DFT results

formula  symmetry  method  bulk modulus [GPa]
Ga3AlBAs5  Imm2  PET-MAD-S 1.6 (machine-learned potential)  74
AlTi3N4  Pm-3m  PBEsol  287